rev-vdW-DF2 gives Ru(CH2CHCHCH2)* dissociation to Ru(CH2CHCHCH)* + H* at the (10-11) surface of ruthenium a C-H bond length in the transition state (breaking bond) of 1.52 Å, an abs(ν_imag) at the TS, rigid slab of 906 cm⁻¹, a net QTAIM charge on the adsorbate in the transition state of -0.35 e and a change in forward activation energy on including zero-point energy of -0.18 eV. CCSD(T)//PBE0-D3(BJ) predicts that the gas-phase reaction ZrCl(OH)3 → ZrCl(OH)2 + OH (remark: not checked against measurements) has a bond dissociation enthalpy (BDE) at 298 K of 520.5 kJ mol⁻¹. B3LYP-D4/C-PCM with no outer waters gives [MoO2(HPO4)(OH)(H2O)2]⁻ in aqueous solution (distorted octahedral, singlet, ligand bound by 1 phosphoryl O, protonated at phosphoryl O; ligand, in any protonation state: phosphate) an O–H bond length of the H with the most positive partial charge of 0.972 Å, a vibrational zero-point energy of 256.9 kJ mol⁻¹ and a coordination number of Mo of 6. DFT-r2SCAN gives an H atom (neighbours Zn at 1.63 Å (which has 3 O), Ga at 1.85 Å (4 O); nearest O at 2.50 and 2.60 Å) at an O vacancy holding one H (charge -1; as H on metal; the missing O was bonded to 1 In, 1 Ga and 2 Zn; nearest metals Zn at 1.6 Å, In at 1.6 Å, Zn at 2.1 Å, Zn at 2.4 Å and Ga at 2.9 Å) in amorphous InGaZnO_x (In/Ga/Zn molar ratio 1/1/4) (remark: such values missed their lab check, which had only other elements; a learned potential made the glass; it may ionize in a larger cell; metals trap two of the electrons, and in HSE06 such forms are almost never as stable as charge +1) a quadrupolar coupling C_Q(²H) of 0.050 MHz and a η (EFG) of 0.65. transition-state theory on r2SCAN+rVV10 gives the reaction Hf(NEtMe)4 → Hf(NEtMe)3* + NEtMe* (Hf(NEtMe)4 = tetrakis(ethylmethylamido)hafnium) at a full inhibitor layer of 3-hexyne (bound by hexyne → C6H9* + ½ H2; 3.4 per nm²), less one molecule per cell, on clean W(110) (in-plane cell area 1.48 nm², pressure of the gas 10 Pa) (remark: not checked against measurements; from a constrained structure, not a true saddle; the final products' energy is unknown; with estimated vibrations) a log₁₀ of the net reaction rate per surface site (s⁻¹) at 150 °C, side reactions ignored of -50.8, a log₁₀ of the net reaction rate per surface site (s⁻¹) at 250 °C, side reactions ignored of -42.5 and a log₁₀ of the net reaction rate per surface site (s⁻¹) at 350 °C, side reactions ignored of -36.8. ωB97M-V//ωB97X-D3(BJ) gives the dissociative (e,2e) reaction of gas-phase WO yielding W⁺ and atomic O (remark: not checked against measurements; includes a large, rough spin-orbit shift; a ground state's spin is unsure) a thermochemical threshold at 0 K of 14.89 eV. RPBE//rev-vdW-DF2 gives iPr-dad adsorbed on Al/Co-terminated CoAl(110) (iPr-dad: 1,4-diisopropyl-1,4-diazabutadiene) (remark: the same calculation in rev-vdW-DF2 missed its lab check on binding energies) a harmonic ΔG_ads at 200 °C, 10 Pa of 0.63 eV, a harmonic ΔG_ads at 300 °C, 10 Pa of 0.96 eV and a harmonic ΔG_ads at 400 °C, 10 Pa of 1.28 eV. DFT-r2SCAN gives cobalt disilicide (CoSi2) (Fm-3m, no. 225) (CaF2 prototype, uniform dilation under tensile load) a ΔV/V0 at an average linear strain of 0.8% of 2.4 %, a ΔV/V0 at an average linear strain of 2% of 6.1 %, a ΔV/V0 at an average linear strain of 4% of 12.5 %, a ΔV/V0 at an average linear strain of 6% of 19.1 %, a ΔV/V0 at an average linear strain of 8% of 26.0 % and a ΔV/V0 at an average linear strain of 10% of 33.1 %.